compound; case; method; remark; result
SiOCH model surface of methylated a-SiO₂ (2.8 Si-CH₃/nm², 1.4 OH/nm²); reaction Ru(chd)(CO)3 → Ru(chd)(CO)2* + CO (Ru(chd)(CO)3 = tricarbonyl(1,3-cyclohexadiene)ruthenium), at a gas pressure of 10 Pa, in a 1.45 nm² simulation cell; transition-state theory on HSE06-D3(BJ)//r2SCAN+rVV10; "r2SCAN+rVV10 missed its lab check on sticking probabilities; one patch of a glass that a learned potential made; the slab may have a lower form; with estimated vibrations"; "Arrhenius activation energy of the reaction from the adsorbed state (250 °C) 1.64 eV; log10 of the rate constant of the reaction from the adsorbed state in s⁻¹ (250 °C) -2.8; log10 of the reverse rate constant in s⁻¹ (250 °C) 9.0; log10 of the reaction probability per collision (250 °C) -15.1"
amorphous Si3N4 with 4.3 NH2 and 4.3 NH per nm²; reaction N-H* + Si2Cl6 → N-Si(SiCl3)Cl2* + HCl, 1.16 nm² cell, gas at 10 Pa; transition-state theory on rev-vdW-DF2//r2SCAN+rVV10; "this method missed its lab check on sticking probabilities; includes a surface proton's move; its edge-sharing tetrahedra may be unusually reactive; one patch of a glass that a learned potential made; the slab has a lower form"; "Arrhenius activation energy of the reaction from the adsorbed state (250 °C) 0.60 eV; log10 of the rate constant of the reaction from the adsorbed state in s⁻¹ (250 °C) 6.7"
bare Cu(111); "reaction Hf(NMe2)4 → C8H23HfN4* + H* (by C-H scission; Hf(NMe2)4 = tetrakis(dimethylamido)hafnium) at a full inhibitor layer of butyl(dimethylamino)dimethylsilane (bound by SiMe2(nBu)(NMe2) → SiC8H20N* + ½ H2; 1.3 per nm²), less one molecule per cell,, 1.48 nm² cell, gas at 10 Pa"; transition-state theory on r2SCAN+rVV10; "not checked against measurements; with estimated vibrations"; "Arrhenius activation energy of the reaction from the adsorbed state (250 °C) 0.98 eV; log10 of the prefactor of the reaction from the adsorbed state in s⁻¹ (250 °C) 13.1; log10 of the rate constant of the reaction from the adsorbed state in s⁻¹ (250 °C) 3.7; log10 of the reaction probability per collision (250 °C) -5.4"
a-Al₂O₃ with a surface OH coverage of 7.2 per nm²; "reaction O-H* + Mo(NtBu)2(NMe2)2 → O-Mo(NtBu)2(NMe2)* + HNMe2 (Mo(NtBu)2(NMe2)2 = bis(tert-butylimido)bis(dimethylamido)molybdenum) at a full inhibitor layer of (dimethylamino)trimethylsilane (bound by SiMe3(NMe2) + H* → SiC3H9* + C2H7N; 2.7 per nm²), less one molecule per cell,, at a gas pressure of 10 Pa, in a 1.11 nm² simulation cell"; transition-state theory on rev-vdW-DF2//r2SCAN+rVV10; "not checked against measurements; crowded by its periodic images; from a constrained structure, not a true saddle; one patch of a glass that a learned potential made; the slab has a lower form; the true top may be higher; with estimated vibrations"; "Arrhenius activation energy of the reaction from the adsorbed state (250 °C) 0.98 eV; log10 of the rate constant of the reaction from the adsorbed state in s⁻¹ (250 °C) 0.7"
bare W(110); "reaction Mo(NMe2)4 → C8H23MoN4* + H* (by C-H scission; Mo(NMe2)4 = tetrakis(dimethylamido)molybdenum), 1.13 nm² cell, gas at 10 Pa"; transition-state theory on optB88-vdW//r2SCAN+rVV10; "r2SCAN+rVV10 missed its lab check on sticking probabilities; a lower, reacted state exists; other bonds change too; the adsorbed molecule has a nearly broken bond; with estimated vibrations"; "Arrhenius activation energy of the reaction from the adsorbed state (250 °C) 0.51 eV; log10 of the rate constant of the reaction from the adsorbed state in s⁻¹ (250 °C) 8.1"
clean (100) surface of TiN; "reaction [C6H5N]H* + TiCl4 → [C6H5N]TiCl3* + HCl at a full inhibitor layer of aniline (bound by aniline → C6H6N* + ½ H2; 4.5 per nm²), less one molecule per cell,, at a gas pressure of 10 Pa, in a 1.78 nm² simulation cell"; transition-state theory on rev-vdW-DF2//r2SCAN+rVV10; "not checked against measurements; a lower path may exist; from a constrained structure, not a true saddle; the top may be a constrained point on the way into the layer; with estimated vibrations"; "Arrhenius activation energy of the reaction from the adsorbed state (250 °C) 2.50 eV; log10 of the rate constant of the reaction from the adsorbed state in s⁻¹ (250 °C) -10.6; log10 of the reaction probability per collision (250 °C) -6.6"
clean (0001) facet of Ru; "reaction RuO4 → RuO3* + O* at a full inhibitor layer of hexafluoroacetylacetone (enol) (bound by Hhfac → C5HO2F6* + ½ H2; 2.5 per nm²), at a gas pressure of 10 Pa, in a 1.57 nm² simulation cell"; transition-state theory on rev-vdW-DF2//r2SCAN+rVV10; "not checked against measurements; from a constrained structure, not a true saddle; its electronic state is in doubt; the rate leaves out the wait in a deeper state, so may be far too fast; the top may be a constrained point on the way into the layer; with estimated vibrations"; "Arrhenius activation energy of the reaction from the adsorbed state (250 °C) 0.64 eV; log10 of the rate constant of the reaction from the adsorbed state in s⁻¹ (250 °C) 5.9; log10 of the reaction probability per collision (250 °C) -8.3"
amorphous HfO2 with 6.7 OH per nm²; "reaction O-H* + HfCl4 → O-HfCl3* + HCl at a full inhibitor layer of pyrrole (bound by pyrrole + OH* → C4H4N* + H2O; 3.3 per nm²), less one molecule per cell,, 1.19 nm² cell, gas at 10 Pa"; transition-state theory on r2SCAN+rVV10; "not checked against measurements; one patch of a glass that a learned potential made; with estimated vibrations"; "Arrhenius activation energy of the reaction from the adsorbed state (250 °C) 1.44 eV; log10 of the prefactor of the reaction from the adsorbed state in s⁻¹ (250 °C) 13.1; log10 of the rate constant of the reaction from the adsorbed state in s⁻¹ (250 °C) -0.8; log10 of the reverse rate constant in s⁻¹ (250 °C) 10.7; log10 of the reaction probability per collision (250 °C) 0.0"